Calculated properties

Formula; Space group; Case; Method; Result
GeO4Si; Pmmm; same cell size and shape as SnSiO4; GGA-PBE; "average distance from each atom to its closest neighbor 1.918 Å; Ge-site bond length averaged over the 6 nearest neighbours 1.981 Å"
HfTiO4 (hafnium titanate); Pmn2_1; external pressure of 20 GPa; GGA-PBE; average electron effective mass 1.43 m₀